Calculated properties

rev-vdW-DF2 run on dissociation step *CCCCC → *CCCC + *C on the (0001) facet of Ru finished: C-C distance in the transition state (breaking bond) = 2.03 Å, magnitude of the transition state's imaginary frequency (rigid slab) = 366 cm-1, net Bader charge on the adsorbate in the transition state = -1.59 e, zero-point correction to the forward barrier = -0.04 eV
rev-vdW-DF2 run on the reaction C2* → 2 C* on Rh(111) finished: C-C distance in the transition state (breaking bond) = 2.29 Å, magnitude of the transition state's imaginary frequency (rigid slab) = 225 cm-1, net Bader charge on the adsorbate in the transition state = -0.63 e, zero-point correction to the forward barrier = -0.03 eV
rev-vdW-DF2 run on the reaction cyclo[C(C)CCHCHCHCH]* → CCHCHCHCHCC* on Mo(110) finished: C-C distance in the transition state (breaking bond) = 1.89 Å, magnitude of the transition state's imaginary frequency (rigid slab) = 320 cm-1, net Bader charge on the adsorbate in the transition state = -2.12 e, zero-point correction to the forward barrier = -0.07 eV
rev-vdW-DF2 run on dissociation step *CH₂C(O)CC(CH)O → *CH₂C(O)CCO + *CH on the (211) facet of Ir finished: C-C distance in the transition state (breaking bond) = 2.25 Å, magnitude of the transition state's imaginary frequency (rigid slab) = 371 cm-1, net Bader charge on the adsorbate in the transition state = -0.77 e, zero-point correction to the forward barrier = -0.10 eV
rev-vdW-DF2 run on dissociation step *CCHCCHC → *CCHC + *CHC on the (0001) facet of Co (remark: the barrier may be too low, as DFT didn't follow the whole path) finished: C-C distance in the transition state (breaking bond) = 2.08 Å, magnitude of the transition state's imaginary frequency (rigid slab) = 70 cm-1, net Bader charge on the adsorbate in the transition state = -1.54 e, zero-point correction to the forward barrier = -0.08 eV
rev-vdW-DF2 run on C6* (chain) → CCCCC* + C* on Al-terminated RuAl(100), chain-C6: a chain of bare carbon atoms finished: C-C distance in the transition state (breaking bond) = 2.10 Å, magnitude of the transition state's imaginary frequency (rigid slab) = 267 cm-1, net Bader charge on the adsorbate in the transition state = -4.19 e, zero-point correction to the forward barrier = -0.04 eV
rev-vdW-DF2 run on reaction chain-C6* → CCCCC* + C* on Al-terminated γ-TiAl(110), chain-C6: a chain of bare carbon atoms (remark: the surface itself rearranges; a much lower path may exist) finished: C-C distance in the transition state (breaking bond) = 1.76 Å, magnitude of the transition state's imaginary frequency (rigid slab) = 120 cm-1, zero-point correction to the forward barrier = -0.10 eV